Calculated properties

transition-state theory on optB88-vdW//r²SCAN+rVV10 (no better than guessing on published processes) run on clean Ru(0001) surface versus an a-HfO2 surface with 6.7 OH groups per nm², initial uptake of tricarbonyl(trimethylenemethane)ruthenium after the inhibitor acetylacetone (enol) (100 Pa; a full layer wherever it stays), precursor partial pressure 10 Pa (remark: r2SCAN+rVV10 missed its lab check on sticking probabilities; first steps on ideal surfaces, not a film's selectivity; one patch of a glass that a learned potential made; this approach missed its lab check on selectivity; uptake on Ru(0001) is rough) finished: log10[uptake rate on Ru(0001) / uptake rate on HfO2] at 150 °C = 13.8, log10[uptake rate on Ru(0001) / uptake rate on HfO2] at 250 °C = 11.1, log10[uptake rate on Ru(0001) / uptake rate on HfO2] at 350 °C = 9.2